First-principles data

H_i in a-In-Sn-Zn-O (In:Sn:Zn = 1:1:1) (N = 150 atoms, sample 2) was studied in HISS (remark: a learned potential made the glass; the activation energy is too high, to judge by measurements on In-Ga-Zn oxides), where its long-range migration barrier from the deepest site (charge +1) equals 1.87 eV.